At the ωB97X-D3(BJ) level, gaseous SiMe3(OAc)⁺ (doublet, cation of: (acetato)trimethylsilane) shows a smallest C-Si-O angle of 80 degrees, a largest C-Si-O angle of 152 degrees and a O-Si-O angle of 72 degrees.